Within PBE0@PBE, Ag$_3$TaSb$_2$O$_9$ (space group #164) (cell parameters taken from Na$_3$TaSb$_2$O$_9$) is found to have a calculated direct gap E$_g$,dir of 4.072 eV.
InGaNAs (space group #8) was studied in LDA (remark: without LO-TO splitting), where its highest Γ-point phonon frequency equals 629 cm-1.
ordered Mg$_{0.5}$Cd$_{0.25}$Zn$_{0.25}$O (space group #8) was studied in MACE-MPA-0 (machine-learned potential) (remark: without LO-TO splitting), where its highest Γ-point phonon frequency equals 521 cm-1.
Within HSE06, Ge9Si (space group I-4m2) (-1.2% biaxial strain in the (001) plane) (remark: doubtful: the k-mesh, or the interpolation on it, may be too coarse) is found to have a calculated band-gap energy of 1.0 eV.
Within LDA, D022-TiGa$_3$ (-0.8% (100) biaxial strain) is found to have an electronic DOS in a window of about ±0.2 eV centered on the Fermi energy of 0.362 states/eV per atom and an average band velocity magnitude at E$_F$ of 5.429 10⁵ m/s.
Within HSE06@PBE, an ultrathin sheet of ZnAl$_2$S$_4$ is found to have a valence band maximum below the vacuum level of 5.8 eV.
Within PBE, Ga2PCl (space group P3m1) is found to have a calculated band-gap energy of 0.0 eV.
YLuO$_3$ (space group #161) (+0.75% uniaxial strain parallel to [11$\bar{2}$0]) was studied in PBEsol, where its E(ε) − E(0) equals 0.491 meV per atom and its uniaxial stress σ (positive in tension) equals 1.470 GPa.
Within PBE, rock salt CdTe is found to have an electronic DOS in a window of about ±0.2 eV centered on the Fermi energy of 0.446 states/eV per atom and an average band velocity magnitude at E$_F$ of 5.329 10⁵ m/s.
In the lab, Y2O3 (cubic, Ia-3) shows a formation enthalpy of -455.4 kcal/mol (298 K). Within r2SCAN, Y$_2$O$_3$ (space group #56) is found to have a heat of formation of -3.8 eV per atom.
Within PET-OMAD-S (machine-learned potential), CsCl-type RhAl (remark: without LO-TO splitting) is found to have a highest Γ-point phonon frequency of 281 cm-1.
trigonal S2Te2VW (space group P3m1, No. 156) was studied in PBE+D3(BJ), where its heat of formation equals -0.6 eV per atom.